DFT-PBEsol predicts that a neutral Ga vacancy in CuPt-ordered InGaP2 in R3m (28-atom cell, from the pure elements) has a formation energy of 3.1 eV. DFT (LDA) predicts that a neutral Li-site vacancy (site 1 of 2) in Li2TaSbO6 in R3 (40-atom cell, chemical potentials of the pure elements) has a formation energy of 5.5 eV. r2SCAN+SOC predicts that a neutral Se-site vacancy (site 2 of 5) in Zn6SSe5 in P3m1 (36-atom cell, chemical potentials of the pure elements) (remark: doubtful: it includes the strain energy of another functional's geometry) has a formation energy of 3.8 eV. MACE-MPA-0 (machine-learned potential) gives a neutral Ga-on-Al antisite in GaAlAsSb in Pmm2 (32-atom cell, from the pure elements) a formation energy of 0.1 eV.